Computed values

| formula | space group | case | theory | remark | result |
|---|---|---|---|---|---|
| pre-reaction complex of the gas-phase oxidative addition Ru(CO)3 + SiHCl3 → RuH(SiCl3)(CO)3 | - | singlet spin state | ωB97X-D3(BJ) (ωB97X-V for some structures) | - | ΔS(298 K, 1 bar) relative to separated reactants -166.2 J/(mol K) |
| amorphous Si3N4 surface terminated with 4.3 NH2 and 4.3 NH groups per nm² | - | band of the symmetric N-H stretch of hydrogen-bonded NH2 bonded to Si (mixed with the antisymmetric N-H stretch of weakly hydrogen-bonded NH2 bonded to Si; one mode per cell) at the reacting site before the step N-H* + HfCl4 → N-HfCl3* + HCl, computational cell 1.2 nm² in area | DFT-PBEsol | one small patch, and a learned potential made the glass | mean bond length ⟨r⟩ of the stretching bonds 1.021 Å |
| cleavage of the Si–O bond by the oxygen atom of NH2OH in a SiF3-OSiH3 cluster representing SiO2 in water | - | 3 additional explicit H₂O, etchant at 1 mol L⁻¹, associative reaction path | r2SCAN-D4/SMD//B3LYP-D4 | this method missed its lab check | Gibbs free energy of association of the separated reactants into the reactant complex at 25 °C 21.3 kJ/mol; ΔG of TS1 for Si-O bond formation at 25 °C with respect to the separate reactants 23.5 kJ/mol; Gibbs free energy of the first intermediate (adduct) relative to the separated reactants at 25 °C 12.9 kJ/mol; ΔG of TS2 vs. separated reactants (H transfer, 25 °C) 15.5 kJ/mol; ΔG(IM2) relative to isolated reactants (adduct, T = 25 °C) -22.4 kJ/mol; Gibbs free energy of TS3 (Si-O bond formation) relative to the separated reactants at 25 °C -6.0 kJ/mol |
| aluminum- and vanadium-doped TiO2 anatase (1 Al and 1 V in place of titanium in 16 formula units) | - | min-energy config. found, stress = 0, SG Pm | r2SCAN+rVV10 | not checked against measurements | average bond length dav of Ti 1.941 Å; ECN of Ti 5.9; average bond length dav of Al 1.909 Å; ECN of Al 5.9; average bond length dav of V 1.853 Å; ECN of V 5.6 |
| β-Ga2O3 | C2/m | Li on Ga's site next to Sn on Ga's site, charge 0, spin 1/2, on the Ga site with 6 O at a mean 2.00 Å and the Ga site with 6 O at a mean 2.00 Å, about C1 symmetry | PBEsol on HSE06 geometries | - | summed spin population Σρ(Ga) -0.01 electrons; summed spin population Σρ(Li) 0.00 electrons; summed spin population Σρ(O) 1.01 electrons; summed spin population Σρ(Sn) 0.00 electrons |
| freestanding hexagonal BN monolayer with one B atom replaced by Ga and one H atom adsorbed next to it | - | - | r2SCAN+rVV10+SOC | the conduction band edge is a weakly bound state; such values missed their lab check | (0/+) thermodynamic transition level below the conduction band edge 4.74 eV; (-/0) thermodynamic transition level below the conduction band edge 3.15 eV |
| Ru/Si-terminated CsCl-type RuSi(110) precovered with 12.3 O per nm², with SiH3SiH2SiH2 adsorbed | - | slab area 0.97 × 10⁻¹⁴ cm² per cell | rev-vdW-DF2 | the surface itself rearranges; the layer rearranges into a lower form than its reference; the search may have missed a lower arrangement of the layer; may include a further rebuilding of the surface | minimum bond length from adsorbed-species silicon to surface ruthenium 2.48 Å; minimum Si-Si bond length between adsorbate and surface 2.64 Å; minimum bond length from adsorbed-species hydrogen to surface ruthenium 1.70 Å; length of the longest Si-H bond within the adsorbed species 1.69 Å; Si–Si bond length in the adsorbate 2.37 Å |
| gaseous W(O)Me | - | name: methyloxotungsten | G0W0@ωB97X-D3(BJ)//ωB97X-D3(BJ) | not checked against measurements | vertical ionization energy from occupied level 1 (counted from the HOMO, degenerate levels as one) 7.9 eV; vertical ionization energy from occupied level 2 (counted from the HOMO, degenerate levels as one) 8.8 eV; vertical ionization energy from occupied level 3 (counted from the HOMO, degenerate levels as one) 9.2 eV; vertical ionization energy from occupied level 4 (counted from the HOMO, degenerate levels as one) 10.5 eV; vertical ionization energy from occupied level 5 (counted from the HOMO, degenerate levels as one) 11.0 eV; vertical ionization energy from occupied level 6 (counted from the HOMO, degenerate levels as one) 12.6 eV |
| 4H-carborundum | P63mc, No. 186 | scandium-magnesium pair (Sc_Si–Mg_Si), 4H polytype, charge +1, spin 2, on the hexagonal site of Si and the quasi-cubic site of Si, about Cs symmetry, nucleus: C with 4 Si at 1.87 to 1.90 Å, 2.8 Å from the atom with the most spin, mean of 2 alike | DD-PBE0 on HSE06 geometries | the ground state is unsure | isotropic HFCC for ¹³C 3.83 MHz; ¹³C anisotropic hyperfine parameter b (A∥ = a + 2b) 1.85 MHz; integrated spin magnetization in the atom's Voronoi volume 0.070 electrons |
| (Zn, Si) co-doped layered hexagonal GaN with 16.7% Zn and 16.7% Si on the cation sites, layers held flat | - | Ga32Zn8Si8N48 SQS supercell, one configuration, coherent with wurtzite (0001) at 0% biaxial strain | DFT (r2SCAN) | not checked against measurements | relative energy (wurtzite film = 0) 553.3 meV per formula unit |
| 2H-moly disulfide | P63/mmc, No. 194 | tungsten-nitrogen pair (W_Mo–N_S), 2H polytype, at the measured lattice, charge 0, Cs symmetry, local vibrational mode: the 3rd highest of 3 | DFT-PBEsol | - | harmonic frequency 548 1/cm |
| reaction Al(CH3)2Cl* → Al(CH3)Cl* + CH3* on Al/Sc-terminated Al3Sc(111) precovered with 2.5 Me-amd per nm² | - | 2.03 nm² cell, Me-amd: N,N'-dimethylacetamidinate | rev-vdW-DF2 | this method missed its lab check on clean surfaces' barriers; the layer rearranges into a higher form than its reference, and a lower one may exist | ETS − EIS, with the adsorbed reactant as initial state 0.71 eV; apparent activation barrier, referenced to the gas-phase reactant -0.49 eV |